Calculated properties

adsorbed CHC on Ir(211) with preadsorbed O at 5.5 atoms/nm², 1.09 nm² surface supercell / rev-vdW-DF2 / nearest surface Ir distance from adsorbate C 2.02 Å / C-C bond length of the adsorbed species 1.44 Å / C–H bond length in the adsorbate 1.10 Å